Computed values

Task: estimate the TASK on r²SCAN+rVV10 geometries result for 2H-MoTe2 (P63/mmc) with Tc on 4.17% of the Mo sites (5.4×10²⁰ cm⁻³) (bulk layered crystal, periodic array of neutral dopants, at the undoped r2SCAN+rVV10 lattice, site symmetry mm2, no spin-orbit coupling) (remark: not checked against measurements; another form is close in energy, and other methods may prefer it).
Answer: theoretical majority-spin in-gap impurity band centroid above the valence band edge 0.54 eV, theoretical E_min − E_VBM for the majority-spin impurity band in the gap 0.41 eV, theoretical upper edge of the majority-spin impurity band in the gap, measured from the valence band maximum 0.60 eV, filling fraction of the dopant-induced majority-spin band in the gap 100 %, dopant (Tc) contribution to the spin-majority defect band in the gap 24 % and in-gap IB weight on the NN atoms of Tc (majority spin, ↑) 13 %

Task: estimate the r²SCAN+rVV10 result for a free-standing (110) film of 8 cation layers cut from monoclinic (P21/c) Hf0.5Zr0.5O2 (Hf and Zr in alternate planes, with 3 × (O added as a peroxide) on each face per 38 Å² cell) (remark: the same calculation in HSE06 missed its lab check; the k-mesh can miss a band edge).
Answer: ionisation energy from the bulk band edge (face with the higher vacuum level) 8.43 eV and ionization energy from the bulk VBM at the surface with the lower vacuum level 7.92 eV

Task: estimate the DD-r²SCAN result for Rh on Si's site in 3C-SiC (F-43m) (net spin 1 μB at charge 0 and 2 μB at charge -1).
Answer: mass-weighted structural difference ΔQ = (Σ mi ΔR_i²)^½ between charge states 0 and -1 0.69 amu^½ Å and maximum atomic displacement between charge states 0 and -1 0.07 angstrom

Q: What does PBE0-D3(BJ)/SMD//B3LYP-D4 give for the breaking of the Si-N bond by H2PO4⁻(aq) in SiN_x modeled as the cluster Si(NH2)F2-NHSiH3 (associative pathway, 3 additional explicit waters, etchant concentration 1 mol/L) (remark: this method missed its lab check)?
A: The Gibbs free energy of the third intermediate (adduct) relative to the separated reactants at 25 °C is -16.6 kJ/mol, the Gibbs free energy of the fourth transition state (2 H transfers) relative to the separated reactants at 25 °C is -17.8 kJ/mol, the G(INT4, adduct) − G(separated reactants) at 25 °C is -53.8 kJ/mol, the Gibbs free energy of the fifth transition state (Si–N bond cleavage) relative to the separated reactants at 25 °C is -21.5 kJ/mol and the Gibbs free energy of the product complex relative to the separated reactants at 25 °C is -55.9 kJ/mol.

Q: What does r²SCAN on HSE06 geometries give for Ti at the Hf position next to In at the Hf position (TiHf–InHf) in monoclinic hafnium oxide (No. 14) (charge 0, spin 1/2, about C1 symmetry, nucleus: O with 1 Ti at 1.89 Å and 2 Hf at 2.15 to 2.19 Å, 2.59 Å from the atom with the most spin) (remark: a lower, rearranged state exists)?
A: The ¹⁷O quadrupole coupling constant is -1.96 MHz and the N↑ − N↓ in the atom's Voronoi cell is 0.097 electrons.

Q: What does LAK on r²SCAN geometries give for an In atom (bonded to 6 O; 3.83 Å from the defect) at an O vacancy holding two H (charge 0; as two H on metals; the missing O was bonded to 3 In; nearest metals In at 2.0 Å, In at 2.1 Å, In at 2.2 Å, In at 3.3 Å and Zn at 3.3 Å) in amorphous In-Zn oxide (In:Zn = 5:1) (remark: such values missed their lab check, which had only other elements; a learned potential made the glass)?
A: The ¹¹⁵In quadrupolar coupling constant C_Q is -316 MHz.

Task: estimate the r²SCAN+rVV10 result for the band of the O-H stretch of hydrogen-bonded OH2 bonded to Mg (one mode per cell) at the reacting site before the step Mg-O-H* + HfCl4 → Mg-O-HfCl3* + HCl (earlier: MgCp2 binds at O-H and loses Cp as CpH, then H2O replaces the grafted group's Cp with OH, releasing CpH) on α-cristobalite SiO2(101) with 4.9 single silanols per nm² (1.6 nm² cell) (remark: other bonds also changed, which the equation doesn't show).
Answer: mean bond distance of the stretching bonds 0.991 angstrom, Cartesian harmonic force constant k coupling the two atoms along their bond 36.8 eV/Å² and hydrogen-bonded H···O separation 1.69 angstrom

Task: estimate the r²SCAN ΔSCF on r²SCAN+rVV10 geometries result for a surface N atom (bonded to 2 H and Al, and to Zr of the adsorbate; donating an H bond to N; 0.1 Å above the adsorbate-free surface's top heavy atom) beside the adsorbed product of the step N-H* + ZrCp(NMe2)3 → N-Zr(C5H5)(NMe2)2* + HNMe2 on NH2/H-terminated AlN(10-10) (one NH2 on each top-layer Al, one H on each top-layer N) (surface concentration Γ = 1.08 nm⁻²) (remark: its lab check passed, but had no case like this; the product may have lower forms).
Answer: N 1s BE (vs. E_vac of the adsorbate-free surface, one-point calibration to experiment) 402.09 eV, XPS chemical shift of N 1s from the substrate component 1.22 eV, initial-state contribution to the N 1s core-level shift relative to the substrate peak 0.51 eV and N 1s XPS shift due to final-state effects, measured from the substrate's own peak 0.71 eV

Q: What does r2SCAN give for the recoil ejection of SiI from the surface of Si(100)-(2×1), with one H on each dimer atom, then modified (H replaced by I: 5.1 per nm²) (kick along the outward normal to the group SiI as a whole, which has 3 Si-Si bonds to the surface and whose Si lies 2.35 Å below the highest atom, 1.18 nm² cell at 0 K)?
A: The mean length of its Si–Si bonds with the surface prior to the kick is 2.38 angstrom, the r(Si–I) within the group, before the kick is 2.45 angstrom and the group Bader charge q_Bader before recoil is 0.01 e.

Q: What does LC-ωPBE-D3(BJ)/SMD//B3LYP-D4 with no outer waters give for the reaction [Fe(C3H4N2)2(H2O)4]³⁺ + C3H4N2 ⇌ [Fe(C3H4N2)3(H2O)3]³⁺ + H2O in aqueous solution (ligand, in any protonation state: imidazole) (remark: the same calculation in ωB97M-V/SMD missed its lab check; the method's mean absolute error on like measurements is 10.4 log units)?
A: The log10 of the complex formation constant at 25 °C is 6.7.

Task: estimate the r2SCAN result for a Ga atom (bonded to 5 O; 2.34 Å from the defect) at interstitial H (charge +1; as a hydroxyl; nearest metals Ga at 2.3 Å, Ga at 2.4 Å, Zn at 2.5 Å, Zn at 2.9 Å and Ga at 3.1 Å) in amorphous In-Ga-Zn oxide (In:Ga:Zn = 1:3:2) (remark: not checked against measurements; a learned potential made the glass; includes a lasting rearrangement of the glass; without the cell's charged background, about 0.2 eV higher per unit of positive charge; with the core hole its sign may differ).
Answer: initial-state chemical shift of the Ga 1s binding energy from its mean in the defect-free film -0.25 eV and initial-state Ga 1s core-level binding energy shift relative to the same atom in the defect-free structure -0.04 eV

Q: What does r²SCAN + T-matrix and Boltzmann transport give for Hf at the In position (HfIn) in wurtzite indium nitride (No. 186) (charge +1, defect conc. 1E20 cm-3, w/o free-carrier scattering) (remark: this method missed its lab check on dopants that give free carriers; the defect's scattering is probably a little low)?
A: The κL (⊥ c, 300 K) is 91.3 W/mK and the κph(300 K) along c is 97.6 W/mK.

Q: What does harmonic transition-state theory on RPBE//rev-vdW-DF2 give for the TiSi2(131) surface step SiH2Br2(ad) → SiH2Br(ad) + Br(ad) (Strukturbericht C54, Si/Ti-terminated, cell edges a < b < c) (remark: it probably has a faster way to split)?
A: The log10 of the reverse rate constant in s⁻¹ at 300 °C, per site at unit coverages is 1.4 and the log10 of the probability of reaction per surface impingement from the gas at 300 °C is 0.0.

Task: estimate the PBEsol result for the band of the skeletal bend at C bonded to three C and N (mixed with the skeletal bend at SiH2 bonded to N and O; the 3rd highest in wavenumber of 3 such; one mode per cell) at the reacting site before the step O-SiH2(NHtBu)* + H2O → O-SiH2(OH)* + tBuNH2 (earlier: SiH2(NHtBu)2 binds at O-H and loses NHtBu as tBuNH2) on amorphous InGaZnO4 surface model (OH coverage = 6.9 nm⁻²) (1.2 nm² supercell) (remark: such values missed their lab check in r2SCAN+rVV10; one small patch, and a learned potential made the glass).
Answer: harmonic vibrational frequency 318 1/cm

Q: What does ωB97X-D3(BJ) give for the formation of Rh(N(CH3)2)(CO)4 and SiH4 from RhH(CO)4 and SiH3N(CH3)2 by gas-phase ligand exchange?
A: The entropy of reaction at 298 K and 1 bar is -32.4 J/(mol K) and the change in zero-point energy on reaction is -5.7 kJ/mol.

Task: estimate the ωB97X-D3(BJ) result for the gas-phase protolysis BI2CH3 + HI → BI3 + CH4.
Answer: ΔS‡(298 K, 1 bar) relative to separated reactants on the singlet surface -162.6 J/(mol K) and change in zero-point energy on going from the free reactants to the singlet transition state 3.9 kJ/mol